Computed values

At the HSE level, Ba2Zn2O2TeSe (11-20) (P3m1, trigonal) (terminated by Ba2Zn2O2TeSe over Ba2Zn2O2TeSe, from the bulk band edges) shows an ionisation energy of 4.12 eV.
At the HSE level, orthorhombic magnesium tin nitride (010) (terminated by MgSnN2 over MgSnN2, pattern: 2 of 2 that end so, from the bulk band edges) shows an ionisation energy of 6.00 eV.
At the HSE level, SrMoAsO6 (2-1-12) (P312, trigonal) (terminated by O over O, O and SrMoAs, from the bulk band edges) shows an ionisation energy of 5.92 eV.
According to HSE, ordered Mg0.75Hg0.25S (110) (P-43m, cubic) (terminated by MgHgS2 over Mg2S2, from the bulk band edges) has an ionisation energy of 7.10 eV.
At the r²SCAN level, Ruddlesden-Popper K3Zn2F7 (100) (terminated by K3Zn2F7 over K3Zn2F7, from the bulk band edges) shows an ionisation energy of 6.23 eV.
According to HSE, monoclinic nickel diphosphide (001) (C2/c, monoclinic) (terminated by P over Ni, from the bulk band edges) has an ionisation energy of 5.89 eV.
According to HSE, the (01-1) facet of K2PbO2 (potassium plumbite) (P-1, triclinic) (terminated by 2 K over K2PbO3, from the bulk band edges) has an ionisation energy of 3.91 eV.
At the HSE level, the (110) facet of Ag2TiO3 (silver titanate) (C2/c, monoclinic) (terminated by Ag over O, from the bulk band edges) shows an ionisation energy of 6.69 eV.
According to r2SCAN+U, SrNi2(PO4)2 (010) (P-1, triclinic) (terminated by NiO over O, O, P and O, from the bulk band edges) has an ionisation energy of 6.90 eV.
At the HSE level, the (10-11) facet of SrZn2N2 (strontium zinc nitride) (P-3m1, trigonal) (terminated by Zn over N, from the bulk band edges) shows an ionisation energy of 3.36 eV.
According to r2SCAN+rVV10, Na4Ge2Se5 (123) (P-1, triclinic) (terminated by 0.5 Se (out of Na4Se5) over Ge, Na4Se4.5 (out of Na4Se5) and Ge, from the bulk band edges) has an ionisation energy of 5.87 eV.
According to HSE, Cu2HgSiSe3S (110) (Cm, monoclinic) (terminated by half a layer of Hg over Se, from the bulk band edges) has an ionisation energy of 5.23 eV.
According to HSE, the (100) facet of KCdCl3 (potassium cadmium trichloride) (Pnma, orthorhombic) (terminated by Cl over K, from the bulk band edges) has an ionisation energy of 8.17 eV.
At the r2SCAN+rVV10 level, ordered Mg0.25Hg0.75Te (210) (P-43m, cubic) (terminated by Hg (out of MgHg) over half a layer of Te, half a layer of Hg and 2 Te, from the bulk band edges) shows an ionisation energy of 5.15 eV.
At the HSE level, Ba6TeSe2S3 (11-2) (C2/m, monoclinic) (terminated by Ba over Ba4TeSe2S3, from the bulk band edges) shows an ionisation energy of 4.63 eV.
At the HSE level, CuAs2O6 (100) (C2/c, monoclinic) (terminated by half a layer of Cu over O, from the bulk band edges) shows an ionisation energy of 7.85 eV.
At the r2SCAN+rVV10 level, C7H3NO4Pb (011) (P21/c, monoclinic) (terminated by H (out of C2O2H3) over H (out of ONH), C, half a layer of C, PbO, ON (out of ONH), Pb, C2O2H2 (out of C2O2H3) and OH, from the bulk band edges) shows an ionisation energy of 6.17 eV.
At the HSE level, In2GeS4 (100) (C2/m, monoclinic) (terminated by half a layer of Ge over S, from the bulk band edges) shows an ionisation energy of 5.28 eV.
At the r2SCAN+U level, the (010) facet of NaCaMn2(HPO4)2(PO4) (C2/c, monoclinic) (terminated by half a layer of H4O4 over Na, from the bulk band edges) shows an ionisation energy of 5.88 eV.
According to r²SCAN, the (0001) facet of BiScMoO6 (bismuth scandium molybdenum oxide) (P-31c, trigonal) (terminated by half a layer of Bi over 3 O, from the bulk band edges) has an ionisation energy of 4.96 eV.
According to HSE, chalcopyrite silver indium sulfide (110) (terminated by AgInS2 over AgInS2, from the bulk band edges) has an ionisation energy of 6.37 eV.
According to HSE, the (013) facet of Mg6Sn2Ge (magnesium tin germanide) (Immm, orthorhombic) (terminated by Mg over 2 Mg, from the bulk band edges) has an ionisation energy of 3.29 eV.
According to HSE, the (210) surface of cubic RbNiF3 (Pm-3m) (ending in 0.5 F (out of RbF) over NiF1.5 (out of NiF2) and RbF, from the bulk band edges) has an ionisation energy of 8.42 eV.
At the r²SCAN level, rhombohedral perovskite LaCuO3 (10-11) (terminated by half a layer of LaO over O, from the bulk band edges) shows an ionisation energy of 5.07 eV.